Simulation summary

Experimentally, Nb (Im-3m) has a refractive index of 2.83 (at 632.8 nm). At the AM05 level, Nb shows a R at 589 nm of 55.52 %, a 589 nm refractive index of 3.253, an extinction coefficient at 589 nm of 3.342, a 193 nm refractive index of 0.722 and an extinction coefficient at 193 nm of 2.745.
At the DFT-LDA level, cubic Ca₂Ru₂O₇ (space group Fd-3m) (remark: doubtful: it includes the strain energy of another functional's geometry) shows an enthalpy of formation of -2.16 eV per atom.
At the optPBE-vdW level, tetragonal Mn₂Al (space group I4/mmm) (remark: without LO-TO splitting) shows a highest phonon wavenumber at q = 0 (without LO–TO splitting) of 368 cm⁻¹.
At the r2SCAN meta-GGA level, triclinic AgAuGa₂Te₈ (space group P-1) shows an enthalpy of formation of -0.08 eV per atom.
At the r2SCAN meta-GGA level, tetragonal Ag₃InAl₂Se₆ (space group I-42d) shows a hole effective mass (harmonic mean over directions) of 0.415 m₀ and an energy relative to the ordered I-4 structure of 1.070 meV per atom.
According to r2SCAN meta-GGA, trigonal Sr₃Mg₂Li₂As₄ (space group P-3m1) has a hole effective mass (harmonic mean over directions) of 0.349 m₀.
At the MACE-MPA-0 (machine-learned potential) level, Mg4CuO5 (space group I4/m) shows a mean atomic volume of 9.6 Å³ per atom.
At the HSE06 hybrid DFT level, tetragonal RbMg₄Sb₃ (space group P4/mmm) (+1% strain applied along the [001] axis) shows a calculated bandgap of 1.40 eV.
At the PET-OMAD-S (machine-learned potential) level, monoclinic BeHgZnCdS₄ (space group Cm) shows a mean atomic volume of 20.3 Å³ per atom.
At the HSE06 hybrid DFT level, trigonal Pt₂ZrS₃Te₃ (space group P3m1) shows a calculated bandgap of 0.00 eV.
At the rev-vdW-DF2 level, HfSnPtSe6 (space group R3) shows an electron band mass of 1.25 m₀.
At the HSE06 hybrid DFT level, NaHgPbSb (space group F-43m) (remark: doubtful: the gap is so narrow that the bands may be crossed or inverted) shows a calculated bandgap of 0.07 eV.